Calculated properties

orthorhombic Fe3Ni3Si2 (Pmmm, no. 47) by r²SCAN => density of states within about 0.2 eV of the Fermi energy 0.631 states/eV per atom, degree of spin polarisation around EF -15.22 %, largest atomic spin magnetic moment 2.588 μ_B
monoclinic Rb2CaHfSe4 (C2/m, no. 12), +1.2% [100] uniaxial strain by GGA-PBEsol => volume 28.5 Å^3/atom
monoclinic Mg5Zn2O7 (C2/m, no. 12), +4.5% [010] uniaxial strain by HSE06@PBE => calculated band gap Eg 4.88 eV
monoclinic TaNb2VO10 (Pm, no. 6), at 4.5 gigapascals by GGA-PBE => calculated direct band gap 1.290 eV
trigonal MgGeNP (P3m1, no. 156) by r²SCAN => electron effective mass m* 0.32 m₀
tetragonal InSb (P4/nmm, no. 129), same cell size and shape as InBi by optB88-vdW (remark: doubtful) => density of states within about 0.2 eV of the Fermi energy 0.308 states/eV per atom, average Fermi velocity 4.863 10⁵ m/s
2H delafossite CuInO2, ε_biax = -0.8% in the (11-20) plane by GGA-PBEsol (remark: doubtful) => orientationally averaged effective hole mass (harmonic average) 2.518 m₀
rhombohedral PdAuAgSn (R-3m, no. 166) by MACE-MPA-0 (machine-learned potential) => elastic constant C11 119.1 GPa, elastic constant C12 96.27 GPa, elastic constant C13 72.82 GPa, elastic constant C33 135.7 GPa, elastic constant C44 6.70 GPa